First-principles data

[r2SCAN] CdSiN2 (I-4m2): density of states within about 0.2 eV of the Fermi level = 0.086 states/eV per atom
[HSE06] Pt-Rh-Cu compound PtRhCu2 (No. 65), using the PtAgCu2 cell parameters: density of states within about 0.2 eV of the Fermi level = 0.527 states/eV per atom, spin polarisation near the Fermi level = -50.19 %, largest spin moment on one atom = 1.212 μB
[LDA] 1T-TiTe2 (P-3m1): density of states within about 0.2 eV of the Fermi level = 0.477 states/eV per atom, mean Fermi velocity = 4.645 10⁵ m/s
[LDA] ordered AuZn2Ge0.5Si0.5 (No. 187) (remark: doubtful): density of states within about 0.2 eV of the Fermi level = 0.409 states/eV per atom
[mBEEF] Sr-Mg-Zn-Al compound SrMgZnAl (No. 216), at p = 1.5 GPa: density of states within about 0.2 eV of the Fermi level = 0.314 states/eV per atom, mean Fermi velocity = 9.067 10⁵ m/s
[LDA] Ti4Si2CN (P-3m1): density of states within about 0.2 eV of the Fermi level = 0.413 states/eV per atom
[r2SCAN] cobalt hafnium silicide (Co2HfSi2) (No. 139), at p = 6 GPa: density of states within about 0.2 eV of the Fermi level = 0.390 states/eV per atom
[r2SCAN] cobalt aluminum silicide (CoAlSi) (No. 11), at p = 6 GPa: density of states within about 0.2 eV of the Fermi level = 0.441 states/eV per atom
[SCAN] hafnium niobium fluoride (HfNbF6) (No. 225) (remark: doubtful: a missing or small moment may come from starting with too little spin, or none): density of states within about 0.2 eV of the Fermi level = 1.327 states/eV per atom
[HSE06] V-Au compound VAu3 (No. 123), using the NbAu3 cell parameters: density of states within about 0.2 eV of the Fermi level = 0.661 states/eV per atom, mean Fermi velocity = 4.680 10⁵ m/s
[HSE06] Y-Rh-Cu-Ga compound YRh4CuGa2 (No. 123): density of states within about 0.2 eV of the Fermi level = 0.301 states/eV per atom
[optB86b-vdW] Ru-Pt compound Ru2Pt3 (No. 166): density of states within about 0.2 eV of the Fermi level = 1.051 states/eV per atom
[rMS-RPBEl] AgGaSe2 (R-3m), on the lattice of AgInSe2: density of states within about 0.2 eV of the Fermi level = 0.308 states/eV per atom, mean Fermi velocity = 4.207 10⁵ m/s
[r²SCAN-L] Hf3Se2 (I4/mmm), +1.5% uniaxial strain along [110]: density of states within about 0.2 eV of the Fermi level = 0.316 states/eV per atom
[optB86b-vdW] WRuSiGe3 (No. 38): density of states within about 0.2 eV of the Fermi level = 0.630 states/eV per atom
[HISS] Nb5Cr (Cmmm), at 5 GPa: density of states within about 0.2 eV of the Fermi level = 0.886 states/eV per atom
[HSEsol] Zr3AlC (Pm-3m): density of states within about 0.2 eV of the Fermi level = 0.333 states/eV per atom
[r²SCAN+rVV10] Sc-La-Ni compound Sc2LaNi (No. 99): density of states within about 0.2 eV of the Fermi level = 1.373 states/eV per atom, mean Fermi velocity = 2.273 10⁵ m/s
[AM05] Ni5Pb (R32): density of states within about 0.2 eV of the Fermi level = 1.380 states/eV per atom, spin polarisation near the Fermi level = -23.83 %, largest spin moment on one atom = 0.171 μB
[HSE06] molybdenum gallium arsenide (MoGaAs) (No. 129), using the TaGaAs cell parameters: density of states within about 0.2 eV of the Fermi level = 0.069 states/eV per atom
[LDA] SiIn (No. 38) (remark: doubtful): density of states within about 0.2 eV of the Fermi level = 0.410 states/eV per atom
[LDA] copper zinc arsenide (CuZnAs) (No. 186), +1.6% equibiaxial strain in (11-20): density of states within about 0.2 eV of the Fermi level = 0.120 states/eV per atom, energy relative to the unstrained cell = 2.933 meV/atom, mean in-plane stress, positive in tension = 1.684 GPa
[r2SCAN] Y-Cu-Ga compound YCu2Ga2 (No. 139), using the YZn2Ga2 cell parameters: density of states within about 0.2 eV of the Fermi level = 0.437 states/eV per atom
[vdW-DF-C09] ZnPb2Se3 (P-3m1): density of states within about 0.2 eV of the Fermi level = 0.015 states/eV per atom, shear modulus (Hill average) = 23.12 GPa, Young's modulus (Hill average) = 61.55 GPa, elastic constant C11 = 82.12 GPa, elastic constant C12 = 49.09 GPa, elastic constant C13 = 48.57 GPa
[HISS] Ti-Ru-Pd compound Ti4RuPd (No. 123), -1% equibiaxial strain in (001) (remark: doubtful: the average over energy may be far from the value at the Fermi level itself, and can even change the other way): density of states within about 0.2 eV of the Fermi level = 0.526 states/eV per atom
[HSE06] Hf-Cu-Ga compound Hf2CuGa (No. 38): density of states within about 0.2 eV of the Fermi level = 0.610 states/eV per atom, mean Fermi velocity = 4.671 10⁵ m/s
[optPBE-vdW] Y-Ti compound YTi3 (No. 194): density of states within about 0.2 eV of the Fermi level = 1.338 states/eV per atom
[PBEsol] Ta-Ni compound TaNi2 (No. 191): density of states within about 0.2 eV of the Fermi level = 1.259 states/eV per atom, mean Fermi velocity = 3.445 10⁵ m/s
[PBEsol] RuRh2Ga3 (P4/mmm): density of states within about 0.2 eV of the Fermi level = 0.293 states/eV per atom, shear modulus (Hill average) = 95.06 GPa, Young's modulus (Hill average) = 249.0 GPa, elastic constant C11 = 342.3 GPa, elastic constant C12 = 157.7 GPa, elastic constant C13 = 154.1 GPa
[LDA] SnGeSi (No. 156), -2% equibiaxial strain in (0001): density of states within about 0.2 eV of the Fermi level = 0.067 states/eV per atom
[r2SCAN] MoPt2 (Immm), -0.8% biaxial strain in the (100) plane: density of states within about 0.2 eV of the Fermi level = 0.598 states/eV per atom, mean Fermi velocity = 5.420 10⁵ m/s, energy relative to the unstrained cell = 3.402 meV/atom, mean in-plane stress, positive in tension = -4.574 GPa
[PBEsol] strontium gold germanide (Sr2Au3Ge) (No. 166), +0.75% equibiaxial strain in (0001): density of states within about 0.2 eV of the Fermi level = 0.403 states/eV per atom, energy relative to the unstrained cell = 1.118 meV/atom, mean in-plane stress, positive in tension = 0.943 GPa